DFT results

r²SCAN gives neutral V_Ca in CaGaN in P4/nmm (μ_Ca at the Ca-rich limit) (remark: ends as Ga on Ca's site, 4.2 Å from a vacancy of Ga) a ΔE_f of 4.21 eV.